Computed values

Ta2NbC3 (C2/m, monoclinic) by PET-OMat-S (machine-learned potential) -> lowest ω_opt(Γ) (< 0 if imaginary) 85.17 cm-1
ordered NiGe0.5Si0.5 (P21/m, monoclinic) by SevenNet-0 (machine-learned potential) -> lowest ω_opt(Γ) (< 0 if imaginary) 90.41 cm-1
PdNiGeSi (Pmc21, orthorhombic) by MACE-MPA-0 (machine-learned potential) -> lowest ω_opt(Γ) (< 0 if imaginary) 104.4 cm-1
Hf2SSe3 (Pm) by MACE-MPA-0+D3(BJ) (machine-learned potential) -> lowest ω_opt(Γ) (< 0 if imaginary) 54.19 cm-1
Bi2Te2S (R-3m, rhombohedral) by PBE+D3(BJ) -> lowest ω_opt(Γ) (< 0 if imaginary) 40.87 cm-1
FeCo2Zn (P4/mmm, tetragonal) by PET-OMat-S (machine-learned potential) -> lowest ω_opt(Γ) (< 0 if imaginary) 179.1 cm-1
Ag3Al4 (R3m, rhombohedral) by MACE-MPA-0 (machine-learned potential) -> lowest ω_opt(Γ) (< 0 if imaginary) 39.23 cm-1
SnSi2CGe2 (Imm2, orthorhombic) by PET-OMAD-S (machine-learned potential) -> lowest ω_opt(Γ) (< 0 if imaginary) 96.39 cm-1
VMoH (Cm, monoclinic) by AM05 -> lowest ω_opt(Γ) (< 0 if imaginary) 166.6 cm-1
SrCdAlSi2 (P3m1) by GGA-PBE -> lowest ω_opt(Γ) (< 0 if imaginary) 72.38 cm-1
AuCuSn2 (P-3m1, trigonal) by GGA-PBE -> lowest ω_opt(Γ) (< 0 if imaginary) 77.33 cm-1
InAlO3 (C2/m, monoclinic) by GGA-PBEsol -> lowest ω_opt(Γ) (< 0 if imaginary) 77.20 cm-1, orientationally averaged electronic relative permittivity εr,∞ 3.698, polarization-averaged long-wavelength refractive index 1.923